compound & case & functional & remark & result \\
\hline
unsupported (011) nanosheet comprising 8 cationic layers of orthorhombic Pca21-ZrO$_2$ & polar axis c, with 3 NH3 taken up on each face per 38 Å² cell & LDA on r²SCAN+rVV10 geometries & not checked against measurements; includes the effect of the field from its faces' net charge; the bare film is only metastable; it may have no barrier to the lower form; only metastable & energy change from the bare film (per NH3 taken up, negative if favorable) -1.288 eV \\
substrate-free HfO$_2$ film 6 cation layers thick, cut parallel to the (010) plane of the antipolar Pbca crystal & indexed on a 10.0 × 5.2 × 5.0 Å cell, with 2 HF taken up on each face per 50 Å² cell & LDA on r²SCAN+rVV10 geometries & not checked against measurements; the bare film is only metastable & energy change from the bare film (per HF taken up, negative if favorable) -2.951 eV \\